When a sheet of SnSe is calculated with SG4, the calculated largest energy gap near the Fermi level is 0.579 eV and the calculated HOMO-LUMO gap is 0.579 eV. When a (11-20) film of HfAgZn (about 9 Å thick, with In for the outermost Ag) is calculated with DFT-r2SCAN, the vacuum work function is 4.39 eV. When the Ti4Ru5Sn (1 1 0) surface in P4/mmm (8.7 Å thick layer) is calculated with DFT-r2SCAN, the vacuum work function is 4.52 eV. When infinite-layer SrCuO2 in P4/mmm is calculated with GAM, the electronic density of states near the Fermi level (within about 0.4 eV) is 0.236 states/eV per atom. When a Ge_Si center (next to 3 Si, 5 Ta and 2 V) in Ta4V2Si5 in C2/c (1 of 20 replaced) is calculated with r2SCAN+SOC, the electronic density of states near the Fermi level (within about 0.4 eV) is 0.506 states/eV per atom. We ran DFT-r2SCAN on Ba3SrIn2Ga2O10 in P1 (remark: doubtful: it includes the strain energy of another functional's geometry) and found that its excess enthalpy over a mechanical mixture of Ima2 Ba2InGaO5 and Ima2 Sr2InGaO5 is 4.821 meV atom⁻¹. We ran HISS on Hf3ZrIn3 in P63/m and found that its electronic density of states near the Fermi level (within about 0.4 eV) is 0.448 states/eV per atom. We ran DFT-PBEsol on Ti4CuNi7Al4 in P-43m and found that its electronic density of states near the Fermi level (within about 0.4 eV) is 0.717 states/eV per atom. When ZrTi2PdSi4 in Pm is calculated with DFT (LDA) (remark: doubtful: it includes the strain energy of another functional's geometry), the formation energy per atom is -0.68 eV per atom. When the (010) surface of Ag2AsSe3 in Imm2 (12.0 Å film) is calculated with r2SCAN+D4, the surface energy σ is 0.34 J/m^2. When Cs2InCrI5Cl in I4mm is calculated with DFT-r2SCAN (remark: not the ground state), the formation energy per atom is -1.32 eV per atom. When CaBi2F8 in I4/mmm is calculated with DFT-HSE06, the mean atomic volume is 15.9 Å³ per atom.